Computed values

Al3 Nb1 Ru3 Ti1 [Pmm2, orthorhombic] / r2SCAN / lattice constant a: 3.173 Å / lattice constant b: 4.277 Å / lattice constant c: 8.714 Å / density: 7.370 g/cm³ / mean distance to the nearest neighbour: 2.574 Å
Co5 Fe1 Li2 [I4/mmm, tetragonal], in the FeCo5Zn2 lattice / LDA / density of states within about 0.2 eV of the Fermi level: 1.154 states/eV per atom / spin polarisation near the Fermi level: -54.91 % / largest spin moment on one atom: 2.325 μB